DFT results

[HSE] Cd2Zn [C2/m] (remark: doubtful): average Fermi velocity = 14.81 10⁵ m/s